DFT results

* single Bi adatom at a type-A step edge (square microfacet) of Co(0001): r2SCAN+rVV10 (remark: this method missed its lab check on barriers) hopping barrier along the step's foot 0.269 eV, barrier for descending the step by a hop, from its upper edge 0.721 eV, barrier for descending the step by exchange, from its upper edge 0.354 eV